Task: estimate the HSE06 result for TiGaB in P6̄m2, hexagonal.
Answer: computed band gap 0.00 eV

Q: What does r2SCAN+D3(BJ)-ATM give for Ga₄GeO₄ in I4̄, tetragonal?
A: The hole effective mass (harmonic mean over directions) is 2.257 m₀.

Task: estimate the PBEsol result for MgCdO₂ in I4̄2d, tetragonal (remark: doubtful).
Answer: one-third of the trace of the high-frequency dielectric tensor 4.455 and static refractive index n(0) averaged over directions 2.111

Q: What does r2SCAN+SOC give for WSi in P4/nmm, tetragonal (+2% [100] uniaxial strain)?
A: The volume is 14.1 Å3/atom.

Task: estimate the MS2 result for VNi in P4/mmm, tetragonal.
Answer: E_f -0.19 eV atom⁻¹

Task: estimate the PBEsol result for Hg₂Cu₃ in C2/m, monoclinic.
Answer: density of states within about 0.2 eV of the Fermi energy 0.299 states/eV per atom, Voigt–Reuss–Hill shear modulus 27.63 GPa, Young's modulus (Voigt–Reuss–Hill average) 76.92 GPa, Poisson's ratio from the Hill-averaged bulk and shear moduli 0.392, longitudinal acoustic velocity (polycrystalline average) 3.442 km s⁻¹ and v_t (polycrystal) 1.451 km s⁻¹

Q: What does r²SCAN give for KRbCdSnCl₆ in R3, rhombohedral (remark: without LO-TO splitting)?
A: The highest phonon wavenumber at q = 0 (without LO–TO splitting) is 261 cm^-1.

Q: What does PET-OMat-S (machine-learned potential) give for Cs₂GeCl₅Br in I4mm, tetragonal?
A: The Voigt–Reuss–Hill shear modulus is 4.59 GPa, the Young's modulus (Voigt–Reuss–Hill average) is 11.65 GPa, the single-crystal elastic constant C11 is 15.47 GPa, the single-crystal elastic constant C12 is 4.66 GPa, the single-crystal elastic constant C13 is 5.83 GPa and the single-crystal elastic constant C33 is 12.28 GPa.

Q: What does HSE12+SOC give for Ti₃MoN₂ in Imma, orthorhombic (using the HfTi₃N₂ cell parameters)?
A: The density of states within about 0.4 eV of the Fermi energy is 0.414 states/eV per atom.

Q: What does r²SCAN give for AlRhF₆ in R3̄, rhombohedral?
A: The ρ_calc is 4.567 g cm⁻³, the avg. NN distance r_NN is 1.828 Å, the unit cell dimension a is 4.841 Å, the c lattice constant is 13.11 Å, the average distance between Rh and its 6 nearest neighbours is 1.984 Å and the average distance between Al and its 6 nearest neighbours is 1.806 Å.

Q: What does PBEsol give for Rb₂GeClBr₃ in Immm, orthorhombic (remark: without LO-TO splitting)?
A: The highest phonon wavenumber at q = 0 (without LO–TO splitting) is 126 cm^-1.

Task: estimate the r2SCAN-L result for YCO₃F in P6̄2m, hexagonal (remark: doubtful).
Answer: hole effective mass (harmonic mean over directions) 2.144 m₀

Q: What does PBEsol give for MgHgS₂ in P3m1, trigonal (+2.25% [11̄00] uniaxial strain)?
A: The lowest zone-center optical phonon frequency (negative if imaginary) is 23.14 cm^-1.

Task: estimate the PBEsol result for Ag2CdSiS2Se2 in Fmm2.
Answer: E_f -0.38 eV atom⁻¹

Q: What does HSE06 give for TaTi₂Ru in P4/mmm, tetragonal (remark: doubtful: it includes the strain energy of another functional's geometry)?
A: The E_f is -0.47 eV atom⁻¹.

Task: estimate the PBEsol+D3 result for Al₃NP₂ in Imm2, orthorhombic (at p = 5 GPa).
Answer: volume 15.8 Å3/atom

Q: What does r²SCAN give for CsK₂I₃ in P3̄m1, trigonal?
A: The ε_s is 5.1.

Q: What does HSE06+D3(BJ) give for W₃MoS₇O in Pm, monoclinic?
A: The hole effective mass (harmonic mean over directions) is 0.583 m₀, the Voigt–Reuss–Hill shear modulus is 57.28 GPa, the Young's modulus (Voigt–Reuss–Hill average) is 138.5 GPa, the maximum zone-centre vibrational frequency of the computational cell is 598.1 cm^-1, the mixing enthalpy with respect to Pmm2 W₃MoS₈ and Pmm2 W₃MoO₈ is 46.52 meV/atom and the Poisson's ratio from the Hill-averaged bulk and shear moduli is 0.209.

Task: estimate the PBEsol result for Mn3Si in P63/mmc (remark: not the ground state).
Answer: ρ_calc 7.326 g cm⁻³, avg. NN distance r_NN 2.470 Å, unit cell dimension a 4.997 Å, c lattice constant 4.045 Å and average Si-site bond length (12 nearest neighbors) 2.497 Å
In experiments on Mn3Si (low temperature form, Fm-3m), the density is 6.71 g/cm³ (pycnometry).

Q: What does r²SCAN give for PbCd₄Te₂Se₃ in Cm, monoclinic?
A: The ε_s is 11.4.

Task: estimate the LDA (VWN) result for BaPtSi₃ in I4mm, tetragonal.
Answer: density of states within about 0.2 eV of the Fermi energy 0.345 states/eV per atom

Q: What does LDA give for Sn₂Se₅ in C2/m, monoclinic?
A: The computed minimum direct band gap is 0.787 eV.

Task: estimate the r²SCAN result for GaInP2 in C2/m.
Answer: volume 23.0 Å3/atom

Task: estimate the rSCAN result for Mg₂CdZnTe₄ in P4̄m2, tetragonal (at p = 6 GPa).
Answer: volume 29.3 Å3/atom